Computed values

Mo₂Se₈TiW [#6] / PBE+D3(BJ) / mean distance between the selenium site and the 3 closest atoms 2.553 Å
Nb₃Se₈Ta [#10] / GGA-PBEsol / mean distance between the selenium site and the 3 closest atoms 2.560 Å